monoclinic ZrO2 (P21/c), Cl on O's site next to Ta on Zr's site, charge +1, spin 1/2, on the O site with 3 Zr at a mean 2.09 Å, about C1 symmetry, nucleus: Zr with 7 O at 2.05 to 2.26 Å, 3.49 Å from the atom with the most spin
functional: HSE
remark: hardly checked against measurements for such a metal; the isotropic part is numerically unsure by about 3 MHz; the isotropic part lacks core polarization
isotropic ⁹¹Zr hyperfine coupling a: -8.03 MHz